Simulation summary

formula	symmetry	theory	result	experiment
delafossite CuInO$_2$	-	GGA-PBEsol	density 6.439 g/cm3; average nearest-neighbor distance 1.912 angstrom; unit-cell parameter a 3.299 angstrom; c-axis lattice parameter 17.27 angstrom; average distance from the In site to its 6 nearest neighbors 2.177 angstrom	a = 3.292, c = 17.388 Å (delafossite)
LaSc5N6	P-3m1	r²SCAN	density 4.993 g/cm3; average nearest-neighbor distance 2.297 angstrom; unit-cell parameter a 3.260 angstrom; c-axis lattice parameter 16.18 angstrom; average distance from the La site to its 6 nearest neighbors 2.519 angstrom	-
tetragonal MgZn$_2$O$_3$	P-4m2, tetragonal	r²SCAN	density 4.758 g/cm3; average nearest-neighbor distance 1.970 angstrom; unit-cell parameter a 3.228 angstrom; c-axis lattice parameter 13.60 angstrom; average distance from the O site to its 4 nearest neighbors 1.972 angstrom	-
orthorhombic CsRbCaClI$_3$	Imm2, orthorhombic	r²SCAN	density 3.539 g/cm3; average nearest-neighbor distance 3.178 angstrom; unit-cell parameter a 5.355 angstrom; cell length b 6.115 angstrom; c-axis lattice parameter 19.34 angstrom; average distance d$_{avg}$ from Cs to the 9 nearest atoms 4.007 angstrom	-
Ti3Pt5	P4/mmm	r²SCAN	density 14.87 g/cm3; average nearest-neighbor distance 2.662 angstrom; unit-cell parameter a 3.317 angstrom; c-axis lattice parameter 11.36 angstrom; average distance from the Pt site to its first coordination shell 2.842 angstrom	-
BiSb3O2Se4	Cm	r²SCAN	density 6.344 g/cm3; average nearest-neighbor distance 2.412 angstrom; unit-cell parameter a 16.06 angstrom; cell length b 3.924 angstrom; c-axis lattice parameter 7.666 angstrom; angle β between the conventional lattice vectors a and c 91.98 degrees	-
rhombohedral AgFe$_2$IO$_6$	R3, rhombohedral	HSE	density 5.891 g/cm3; average nearest-neighbor distance 1.932 angstrom; unit-cell parameter a 5.499 angstrom; c-axis lattice parameter 14.29 angstrom; average distance from the Ag site to its 6 nearest neighbors 2.541 angstrom	-
rhombohedral In$_4$AlN$_2$As$_3$	R3m, rhombohedral	r²SCAN	density 5.644 g/cm3; average nearest-neighbor distance 2.354 angstrom; unit-cell parameter a 3.907 angstrom; c-axis lattice parameter 49.34 angstrom; average distance from the In site to its first coordination shell 2.439 angstrom	-
orthorhombic Ti$_3$TaNi$_2$	Fmm2, orthorhombic	r²SCAN	density 8.267 g/cm3; average nearest-neighbor distance 2.530 angstrom; unit-cell parameter a 4.878 angstrom; cell length b 8.803 angstrom; c-axis lattice parameter 8.270 angstrom; average distance from the Ti site to its 15 nearest neighbors 2.938 angstrom	-
tetragonal W$_4$Nb$_3$	I4/mmm, tetragonal	r²SCAN	density 14.43 g/cm3; average nearest-neighbor distance 2.770 angstrom; unit-cell parameter a 3.215 angstrom; c-axis lattice parameter 22.59 angstrom; average distance from the W site to its 8 nearest neighbors 2.781 angstrom	-
tetragonal PbGe$_2$	I4$_1$/amd, tetragonal	r²SCAN	density 6.787 g/cm3; average nearest-neighbor distance 2.594 angstrom; unit-cell parameter a 4.298 angstrom; c-axis lattice parameter 18.67 angstrom; average distance from the Pb site to its 4 nearest neighbors 2.719 angstrom	-
monoclinic HfZrPt$_2$S$_8$	C2/m, monoclinic	r²SCAN+D3(BJ)	density 6.161 g/cm3; average nearest-neighbor distance 2.464 angstrom; unit-cell parameter a 22.99 angstrom; cell length b 3.590 angstrom; c-axis lattice parameter 6.216 angstrom; angle β between the conventional lattice vectors a and c 105.7 degrees	-